Calculated properties

We ran DFT-LDA on polar orthorhombic (Pca21) Hf0.5Zr0.5O2 with Ba on 3.12% of the cation sites and compensating vacancies on 1.56% of the O sites ((111) film at +1% biaxial strain, one quasi-random Zr16Hf15BaO63 cell, single domain, axis 1 the long one and 3 along the polarization as counted from fluorite) (remark: not checked against measurements) and found that its elastic constant C44 is 86 GPa, its elastic constant C55 is 84 GPa and its elastic constant C66 is 116 GPa.
We ran DFT-LDA on polar orthorhombic (Pca21) Hf0.75Zr0.25O2 with La on 6.25% of the cation sites and compensating vacancies on 1.56% of the O sites (stress-free, one quasi-random Hf23Zr7La2O63 cell, single domain, axis 1 the long one and 3 along the polarization as counted from fluorite) (remark: not checked against measurements) and found that its elastic constant C44 is 88 GPa, its elastic constant C55 is 87 GPa and its elastic constant C66 is 120 GPa.
When Pca2_1 ZrO2:(Ga,Sc) with 6.25% Ga and 6.25% Sc on the cation sublattice and 3.12% charge-compensating V_O on the O sublattice (σ = 0, Zr28Ga2Sc2O62 SQS (one configuration), monodomain, direction 1 = longest axis, direction 3 = +P defined from the fluorite structure) is calculated with r2SCAN meta-GGA (remark: not checked against measurements; the polar phase is strongly distorted), the elastic constant C44 is 57 GPa, the elastic constant C55 is 44 GPa and the elastic constant C66 is 70 GPa.
We ran DFT (PBEsol) on Pca2_1 HfO2:(La,Gd) with 3.12% La and 3.12% Gd on the cation sublattice and 1.56% charge-compensating V_O on the O sublattice (σ = 0, Hf30LaGdO63 SQS (one configuration), monodomain, direction 1 = longest axis, direction 3 = +P defined from the fluorite structure) (remark: not checked against measurements) and found that its elastic constant C44 is 86 GPa, its elastic constant C55 is 83 GPa and its elastic constant C66 is 118 GPa.
We ran DFT-LDA on polar orthorhombic Hf0.5Zr0.5O2 (space group Pca2₁) (single-domain (011) epitaxial film at 0% in-plane biaxial strain, single Hf16Zr16O64 SQS, 1 ∥ long axis, 3 ∥ polarization defined relative to the fluorite phase) (remark: not checked against measurements) and found that its elastic constant C44 is 92 GPa, its elastic constant C55 is 98 GPa and its elastic constant C66 is 138 GPa.
We ran HSE06 hybrid DFT on polar orthorhombic (Pca21) Hf0.5Zr0.5O2 with Lu on 18.8% of the cation sites and compensating vacancies on 4.69% of the O sites (σ = 0, Hf13Zr13Lu6O61 SQS (one configuration), monodomain, direction 1 = longest axis, direction 3 = +P defined from the fluorite structure) (remark: not checked against measurements; the polar phase is strongly distorted) and found that its elastic constant C44 is 72 GPa, its elastic constant C55 is 61 GPa and its elastic constant C66 is 85 GPa.
When aluminum-substituted HfO2 in the ferroelectric o-phase (Pca21) with a cation doping level of 12.5%, a compensating vacancy concentration of 3.12% of O sites and sequential dopant filling of adjacent (001) cation layers (unstressed Hf28Al4O62 supercell, single-domain, long axis labelled 1, positive 3 along the polarization relative to the fluorite parent phase) is calculated with DFT-LDA (remark: not checked against measurements), the elastic constant C44 is 68 GPa, the elastic constant C55 is 56 GPa and the elastic constant C66 is 111 GPa.
When polar orthorhombic (Pca21) Hf0.5Zr0.5O2 with La on 6.25% of the cation sites and compensating vacancies on 1.56% of the O sites (single-domain (001) epitaxial film at +3% in-plane biaxial strain, single Hf15Zr15La2O63 SQS, 1 ∥ long axis, 3 ∥ polarization defined relative to the fluorite phase) is calculated with r2SCAN+rVV10 (remark: not checked against measurements), the elastic constant C44 is 75 GPa, the elastic constant C55 is 37 GPa and the elastic constant C66 is 74 GPa.
When polar o-HfO2 co-doped with cation-site Nb (6.25%) and anion-site N (3.12%) (σ = 0, Hf30Nb2O62N2 SQS (one configuration), monodomain, direction 1 = longest axis, direction 3 = +P defined from the fluorite structure) is calculated with r2SCAN+rVV10 (remark: not checked against measurements), the elastic constant C44 is 98 GPa, the elastic constant C55 is 97 GPa and the elastic constant C66 is 138 GPa.
We ran HSE06 hybrid DFT on polar orthorhombic (Pca21) ZrO2 with Ba on 3.12% of the cation sites and compensating vacancies on 1.56% of the O sites (σ = 0, Zr31BaO63 SQS (one configuration), monodomain, direction 1 = longest axis, direction 3 = +P defined from the fluorite structure) (remark: not checked against measurements) and found that its elastic constant C44 is 85 GPa, its elastic constant C55 is 75 GPa and its elastic constant C66 is 108 GPa.
We ran DFT (PBEsol) on polar orthorhombic (Pca21) ZrO2 with Ca on 3.12% of the cation sites and compensating vacancies on 1.56% of the O sites (single-domain (001) epitaxial film at -3% in-plane biaxial strain, single Zr31CaO63 SQS, 1 ∥ long axis, 3 ∥ polarization defined relative to the fluorite phase) (remark: not checked against measurements) and found that its elastic constant C44 is 81 GPa, its elastic constant C55 is 89 GPa and its elastic constant C66 is 131 GPa.
When polar orthorhombic (Pca21) HfO2 with Ti on 6.25% of the cation sites ((001) film at -1% biaxial strain, one quasi-random Hf30Ti2O64 cell, single domain, axis 1 the long one and 3 along the polarization as counted from fluorite) is calculated with r2SCAN+rVV10 (remark: not checked against measurements), the elastic constant C44 is 99 GPa, the elastic constant C55 is 102 GPa and the elastic constant C66 is 149 GPa.
We ran r2SCAN+rVV10 on Ti-doped polar orthorhombic ZrO2 (Pca2₁) with Ti on 12.5% of cation sites (single-domain (111) epitaxial film at 0% in-plane biaxial strain, single Zr28Ti4O64 SQS, 1 ∥ long axis, 3 ∥ polarization defined relative to the fluorite phase) (remark: not checked against measurements) and found that its elastic constant C44 is 80 GPa, its elastic constant C55 is 70 GPa and its elastic constant C66 is 114 GPa.
We ran r2SCAN meta-GGA on Ce-doped polar orthorhombic HfO2 (Pca2₁) with Ce on 6.25% of cation sites (single-domain (001) epitaxial film at -3% in-plane biaxial strain, single Hf30Ce2O64 SQS, 1 ∥ long axis, 3 ∥ polarization defined relative to the fluorite phase) (remark: not checked against measurements) and found that its elastic constant C44 is 100 GPa, its elastic constant C55 is 105 GPa and its elastic constant C66 is 156 GPa.
When polar o-HfO2 co-doped with cation-site Nb (3.12%) and anion-site N (1.56%) (σ = 0, Hf31NbO63N SQS (one configuration), monodomain, direction 1 = longest axis, direction 3 = +P defined from the fluorite structure) is calculated with DFT (PBEsol) (remark: not checked against measurements), the elastic constant C44 is 91 GPa, the elastic constant C55 is 92 GPa and the elastic constant C66 is 133 GPa.
We ran r2SCAN meta-GGA on polar orthorhombic (Pca21) HfO2 with Dy on 12.5% of the cation sites and compensating vacancies on 3.12% of the O sites (σ = 0, Hf28Dy4O62 SQS (one configuration), monodomain, direction 1 = longest axis, direction 3 = +P defined from the fluorite structure) (remark: not checked against measurements) and found that its elastic constant C44 is 79 GPa, its elastic constant C55 is 61 GPa and its elastic constant C66 is 104 GPa.
When polar orthorhombic (Pca21) Hf0.5Zr0.5O2 with Ga on 12.5% of the cation sites and compensating vacancies on 3.12% of the O sites (single-domain (111) epitaxial film at +2% in-plane biaxial strain, single Hf14Zr14Ga4O62 SQS, 1 ∥ long axis, 3 ∥ polarization defined relative to the fluorite phase) is calculated with DFT-LDA (remark: not checked against measurements; the polar phase is strongly distorted), the elastic constant C44 is 60 GPa, the elastic constant C55 is 48 GPa and the elastic constant C66 is 61 GPa.
When polar orthorhombic (Pca21) HfO2 with Sc on 12.5% of the cation sites and compensating vacancies on 3.12% of the O sites ((111) film at 0% biaxial strain, one quasi-random Hf28Sc4O62 cell, single domain, axis 1 the long one and 3 along the polarization as counted from fluorite) is calculated with r2SCAN+rVV10 (remark: not checked against measurements), the elastic constant C44 is 81 GPa, the elastic constant C55 is 76 GPa and the elastic constant C66 is 114 GPa.
When Si-doped polar orthorhombic Hf0.5Zr0.5O2 (Pca2₁) with Si on 3.12% of cation sites (σ = 0, Zr16Hf15SiO64 SQS (one configuration), monodomain, direction 1 = longest axis, direction 3 = +P defined from the fluorite structure) is calculated with HSE06 hybrid DFT (remark: not checked against measurements), the elastic constant C44 is 92 GPa, the elastic constant C55 is 86 GPa and the elastic constant C66 is 121 GPa.
We ran r2SCAN meta-GGA on polar orthorhombic (Pca21) Hf0.5Zr0.5O2 with Ga on 6.25% of the cation sites and compensating vacancies on 1.56% of the O sites (single-domain (001) epitaxial film at +1% in-plane biaxial strain, single Hf15Zr15Ga2O63 SQS, 1 ∥ long axis, 3 ∥ polarization defined relative to the fluorite phase) (remark: not checked against measurements) and found that its elastic constant C44 is 74 GPa, its elastic constant C55 is 52 GPa and its elastic constant C66 is 89 GPa.
We ran r2SCAN meta-GGA on polar orthorhombic (Pca21) HfO2 with Al on 6.25% of the cation sites and compensating vacancies on 1.56% of the O sites, with the dopants filling adjacent cation planes in turn, normal to the polar phase's b axis (stress-free, Hf30Al2O63 cell, single domain, axis 1 the long one and 3 along the polarization as counted from fluorite) (remark: not checked against measurements) and found that its elastic constant C44 is 85 GPa, its elastic constant C55 is 63 GPa and its elastic constant C66 is 110 GPa.
We ran DFT (PBEsol) on Ce-doped polar orthorhombic Hf0.5Zr0.5O2 (Pca2₁) with Ce on 6.25% of cation sites (single-domain (111) epitaxial film at +2% in-plane biaxial strain, single Hf15Zr15Ce2O64 SQS, 1 ∥ long axis, 3 ∥ polarization defined relative to the fluorite phase) (remark: not checked against measurements) and found that its elastic constant C44 is 77 GPa, its elastic constant C55 is 64 GPa and its elastic constant C66 is 102 GPa.
We ran r2SCAN meta-GGA on polar orthorhombic (Pca21) Hf0.5Zr0.5O2 with Lu on 6.25% of the cation sites and compensating vacancies on 1.56% of the O sites (single-domain (111) epitaxial film at 0% in-plane biaxial strain, single Hf15Zr15Lu2O63 SQS, 1 ∥ long axis, 3 ∥ polarization defined relative to the fluorite phase) (remark: not checked against measurements) and found that its elastic constant C44 is 85 GPa, its elastic constant C55 is 79 GPa and its elastic constant C66 is 115 GPa.
We ran r2SCAN meta-GGA on polar orthorhombic (Pca21) ZrO2 with Sr on 3.12% of the cation sites and compensating vacancies on 1.56% of the O sites (single-domain (001) epitaxial film at 0% in-plane biaxial strain, single Zr31SrO63 SQS, 1 ∥ long axis, 3 ∥ polarization defined relative to the fluorite phase) (remark: not checked against measurements) and found that its elastic constant C44 is 82 GPa, its elastic constant C55 is 76 GPa and its elastic constant C66 is 108 GPa.